DFT results

r2SCAN predicts that ZrAgAl (Cmcm) has a field gradient Vzz (Zr) of -8.86 ×10²¹ V/m², a field gradient's asymmetry (Zr) of 0.08, a quadrupole coupling size (Zr) of 37.7 MHz, a highest NQR line (Zr) of 11.3 MHz, a field gradient Vzz (Ag) of -3.97 ×10²¹ V/m² and a field gradient's asymmetry (Ag) of 0.77.

r2SCAN predicts that zirconium iron copper germanide (Zr3Fe3CuGe2) (#189) has a field gradient Vzz (Cu) of -3.44 ×10²¹ V/m², a field gradient's asymmetry (Cu) of 0.00, a quadrupole coupling size (Cu) of 18.3 MHz, a highest NQR line (Cu) of 9.15 MHz, a field gradient Vzz (Ge) of -2.62 ×10²¹ V/m² and a field gradient's asymmetry (Ge) of 0.00.